DFT results

TiNb2CN2 in I4mm, #107 / PET-OMAD-S (machine-learned potential) / lowest zone-centre optic mode frequency (negative when imaginary): 158.8 cm-1